Calculated properties

| crystal | space group | case | theory | remark | ω_max(Γ) [cm^-1] |
|---|---|---|---|---|---|
| Ba3Ta2O8 | R-3m | - | r²SCAN | without LO-TO splitting | 879 |
| ordered NaIn0.5Ga0.5Se2 | No. 82 | under an applied pressure of 1.5 GPa | HSE06 | without LO-TO splitting | 262 |
| TiNbGaAl | Pmmm | +1% biaxial strain in the (100) plane | HSE06 | without LO-TO splitting | 326 |
| Sc4Sb2AsTe | No. 65 | lattice fixed to that of Sc4Bi2AsTe | GGA-PBEsol | without LO-TO splitting | 241 |
| Ge2BiGaSe5 | No. 8 | - | PET-OMat-S (machine-learned potential) | without LO-TO splitting | 251 |
| B2NP | P3m1 | at 8 GPa | r²SCAN | without LO-TO splitting | 1008 |
| GaTaO4 | No. 216 | - | r²SCAN | without LO-TO splitting | 1058 |
| Cs2YbCl4 | No. 139 | - | N12 | without LO-TO splitting | 231 |